CsTlIn2I4 (space group P2/m), Va(In)× (site 1 of 2), supercell of 32 atoms
functional: r²SCAN0
calculated ε(lowest unoccupied) − ε(highest occupied): 0.000 eV
maximum local spin moment: 0.092 μB

chalcopyrite cadmium germanium phosphide (space group I-42d), Si(P), 1/16 substitution
functional: CAM-B3LYP
calculated ε(lowest unoccupied) − ε(highest occupied): 2.806 eV
total magnetization of the cell: 1 μB
maximum local spin moment: 0.213 μB

Li2PdBr6 (space group P-31m), neutral H interstitial, 27-atom cell
functional: r²SCAN+D3(BJ)
calculated ε(lowest unoccupied) − ε(highest occupied): 0.000 eV

CsRbOsO4 (space group I-4)
functional: LDA
calculated ε(lowest unoccupied) − ε(highest occupied): 1.283 eV